DFT results

AgAl (space group Pm), -1.5% biaxial strain in the (001) plane; r²SCAN; lattice constant a 5.513 Å; unit-cell parameter b 2.891 Å; unit-cell edge length c 8.124 Å; crystal density 6.920 g/cm^3; avg. NN distance r_NN 2.728 Å; minimum first-shell coordination distance d_min of Ag 2.716 Å
B2 TaRu (space group No. 221); PBEsol (remark: without LO-TO splitting); highest optical phonon frequency at Γ 145 1/cm
SbNbSe4 (space group No. 65); RPBE; electronic density of states at the Fermi level N(E_F) 0.321 states/eV per atom
Na3TaSe4 (space group No. 217); r²SCAN; min. optical phonon freq. at Γ (imag. as negative) 58.48 1/cm
ordered W0.5Mo0.5Te2 (space group No. 164), +1% uniaxial strain along [0001]; HSE06@PBE; calculated bandgap 1.1 eV
Ir11Ni (space group P-6m2), at 2 GPa; PET-OMAD-S (machine-learned potential); min. optical phonon freq. at Γ (imag. as negative) 28.98 1/cm
NbWS4, two-dimensional crystal, -1.5% biaxial strain in its plane; PBE; density of states within about 0.2 eV of the Fermi energy 0.483 states/eV per atom; energy relative to the unstrained structure 6.894 meV/atom; mean normal membrane stress (tension positive) -2.446 N/m
BaPbFeBiO6 (space group No. 216), spins ferromagnetic; r²SCAN (remark: doubtful: it includes the strain energy of another functional's geometry); formation energy -1.6 eV atom⁻¹